Calculated properties

Within HISS, a Si dangling bond (backed by two Si and one Ge, a centre of the Pb family) with added Cl near the interface of SiO2 on Si0.5Ge0.5(001) strained to Si (0.9 Å into the Si0.5Ge0.5 from interface 1) (remark: one site in one model; shallow levels aren't counted; a lower structure may be missing) is found to have a stable charge state q for E<sub>F</sub> anywhere in the Si<sub>0.5</sub>Ge<sub>0.5</sub> band gap of 0.00 e.
Within HISS, a Si dangling bond (backed by one Ge, one O and one Si) with B in place of the Si near the interface of HfO2/SiO2 on Si0.5Ge0.5(001) strained to Si (0.6 Å from interface 1 into the Si<sub>0.5</sub>Ge<sub>0.5</sub>, whose upper (001) face abuts SiO<sub>2</sub>) (remark: one site in one model; shallow levels aren't counted) is found to have a stable charge state q for E<sub>F</sub> anywhere in the Si<sub>0.5</sub>Ge<sub>0.5</sub> band gap of 0.00 e.